Computed values

crystal; symmetry; case; functional; remark; result
Al₃BN₂P₂; P4̄m2; (001)-plane biaxial strain: +1.6%; HSE06 hybrid DFT; -; computed bandgap 1.35 eV
NiSnF₆; R3̄; -; HSE06 hybrid DFT; without LO-TO splitting; highest-frequency Γ mode without LO–TO splitting 635 cm-1
CsRb₂Au₃Bi₂; R3̄m; -; r2SCAN meta-GGA; without LO-TO splitting; highest-frequency Γ mode without LO–TO splitting 157 cm-1
NaZn₂AlS₄; I4̄2m; -; HSE06 hybrid DFT; -; "computed minimum vertical band gap 3.585 eV; Hill-averaged shear modulus GH 22.85 GPa; VRH Young's modulus 60.99 GPa; C11 87.37 GPa; C12 49.68 GPa; C13 52.75 GPa"